| compound | symmetry | case | functional | volume per atom [A^3/atom] |
|---|---|---|---|---|
| Zn2InAl3O8 | R-3m | at 8 GPa | PET-MAD-S 1.6 (machine-learned potential) | 9.8 |